Q: What does PET-OMat-S (machine-learned potential) give for monoclinic Al7Cu (No. 12) (biaxial ε∥ = -1.2%, (001) plane)?
A: The total energy per atom referenced to zero strain is 1.513 meV atom⁻¹ and the mean in-plane stress σ∥ (positive = tensile) is -1.335 GPa.

Q: What does PET-OMat-S (machine-learned potential) give for rhombohedral Au2Sr3 (No. 148) (shear strain of +2.25% between the [0001] and [11-20] directions)?
A: The total energy per atom referenced to zero strain is 0.570 meV atom⁻¹ and the shear stress component is 0.235 GPa.

Q: What does PBEsol give for Mg2Pt3O8 (R-3m) (+3% biaxial strain in the (10-10) plane, other dimensions held)?
A: The total energy per atom referenced to zero strain is 18.64 meV atom⁻¹ and the mean in-plane stress σ∥ (positive = tensile) is 8.393 GPa.

Task: estimate the rev-vdW-DF2 result for monoclinic Mo4S3Te5 (No. 8) (uniaxial [100] strain of -2.25%, laterally clamped).
Answer: total energy per atom referenced to zero strain 2.071 meV atom⁻¹ and σ_uniaxial (tensile > 0) -1.294 GPa

Q: What does SevenNet-0 (machine-learned potential) give for B19 IrMo (uniaxial [010] strain of +2%)?
A: The total energy per atom referenced to zero strain is 3.743 meV atom⁻¹ and the σ_uniaxial (tensile > 0) is 3.629 GPa.

Task: estimate the PET-MAD-S 1.6 (machine-learned potential) result for trigonal CaPbSb4O12 (No. 162) (uniaxial [1-100] strain of +1%).
Answer: total energy per atom referenced to zero strain 0.723 meV atom⁻¹ and σ_uniaxial (tensile > 0) 1.686 GPa

Task: estimate the GFN1-xTB (tight binding) result for trigonal GaIn3N4 (No. 156) (biaxial ε∥ = +2%, (0001) plane).
Answer: total energy per atom referenced to zero strain 5.523 meV atom⁻¹ and mean in-plane stress σ∥ (positive = tensile) 2.685 GPa

Q: What does CHGNet 0.3.0+D3(BJ) (machine-learned potential) give for trigonal Zn3CdMg2Se6 (No. 156) (biaxial ε∥ = -1%, (11-20) plane)?
A: The total energy per atom referenced to zero strain is 0.600 meV atom⁻¹ and the mean in-plane stress σ∥ (positive = tensile) is -0.381 GPa.

Q: What does r²SCAN give for orthorhombic TiZrO4 (No. 51) ((001) biaxial strain, ε∥ = -4.5%, ε⊥ = 0)?
A: The total energy per atom referenced to zero strain is 85.17 meV atom⁻¹ and the mean in-plane stress σ∥ (positive = tensile) is -26.28 GPa.

Task: estimate the PBE result for monoclinic AlGa2LuO6 (No. 8) (biaxial ε∥ = +1.5%, (001) plane).
Answer: total energy per atom referenced to zero strain 4.419 meV atom⁻¹ and mean in-plane stress σ∥ (positive = tensile) 4.158 GPa

Q: What does PBE give for In2Ga2SeTe3 (Fmm2) (+4.5% uniaxial strain along [010])?
A: The total energy per atom referenced to zero strain is 4.796 meV atom⁻¹ and the σ_uniaxial (tensile > 0) is 1.106 GPa.

Task: estimate the PET-OMat-S (machine-learned potential) result for monoclinic Al3Ga2Sb5 (No. 8) (biaxial ε∥ = -1.5%, (001) plane).
Answer: total energy per atom referenced to zero strain 3.893 meV atom⁻¹ and mean in-plane stress σ∥ (positive = tensile) -1.392 GPa

Task: estimate the SevenNet-0 (machine-learned potential) result for monoclinic CrVTi4C4 (No. 12) (biaxial ε∥ = -3.6%, (001) plane).
Answer: total energy per atom referenced to zero strain 35.33 meV atom⁻¹ and mean in-plane stress σ∥ (positive = tensile) -13.83 GPa

Task: estimate the rev-vdW-DF2 result for hexagonal BN (No. 187) (uniaxial [11-20] strain of +0.5%).
Answer: total energy per atom referenced to zero strain 0.554 meV atom⁻¹ and σ_uniaxial (tensile > 0) 4.185 GPa

Q: What does r²SCAN give for a two-dimensional crystal of C (uniaxial strain of +0.75% in the sheet plane, transverse to the shortest primitive vector)?
A: The total energy per atom referenced to zero strain is 1.412 meV atom⁻¹ and the in-plane uniaxial stress (+ tensile, − compressive) is 2.662 N/m.

Q: What does PBEsol give for monoclinic MoWSi4 (No. 12) (uniaxial [100] strain of -1%)?
A: The total energy per atom referenced to zero strain is 2.167 meV atom⁻¹ and the σ_uniaxial (tensile > 0) is -5.120 GPa.

Task: estimate the SevenNet-0 (machine-learned potential) result for orthorhombic Ge3Si5 (No. 25) (biaxial ε∥ = +3%, (001) plane).
Answer: total energy per atom referenced to zero strain 14.29 meV atom⁻¹ and mean in-plane stress σ∥ (positive = tensile) 3.481 GPa

Task: estimate the r²SCAN result for orthorhombic NiCo2RuSi8 (No. 47) (biaxial ε∥ = -0.75%, (001) plane) (remark: doubtful).
Answer: total energy per atom referenced to zero strain 1.295 meV atom⁻¹

Q: What does LDA give for In2Ga2Se3Te (P3m1) (+1.5% biaxial strain in the (0001) plane)?
A: The total energy per atom referenced to zero strain is 2.870 meV atom⁻¹ and the mean in-plane stress σ∥ (positive = tensile) is 1.130 GPa.

Q: What does MACE-MPA-0 (machine-learned potential) give for ZrTaC2 (R-3m) (+3.6% shear strain between [0001] and [1-100])?
A: The total energy per atom referenced to zero strain is 11.56 meV atom⁻¹ and the shear stress component is 8.591 GPa.

Q: What does PET-OMAD-S (machine-learned potential) give for Ga5AlP6 (C222) (+2.4% biaxial strain in the (001) plane, other dimensions held)?
A: The total energy per atom referenced to zero strain is 12.21 meV atom⁻¹ and the mean in-plane stress σ∥ (positive = tensile) is 3.862 GPa.

Task: estimate the MACE-MPA-0 (machine-learned potential) result for rhombohedral Ru3NbO8 (No. 148) (uniaxial [1-100] strain of -3.6%).
Answer: total energy per atom referenced to zero strain 8.818 meV atom⁻¹ and σ_uniaxial (tensile > 0) -7.652 GPa

Q: What does MACE-MPA-0 (machine-learned potential) give for orthorhombic SnGeSi2O8 (No. 65) (biaxial ε∥ = +0.8%, (001) plane)?
A: The total energy per atom referenced to zero strain is 1.446 meV atom⁻¹ and the mean in-plane stress σ∥ (positive = tensile) is 2.976 GPa.

Task: estimate the PBEsol result for orthorhombic ZnCd2Te3 (No. 44) (uniaxial [001] strain of +1.5%).
Answer: total energy per atom referenced to zero strain 0.671 meV atom⁻¹ and σ_uniaxial (tensile > 0) 0.459 GPa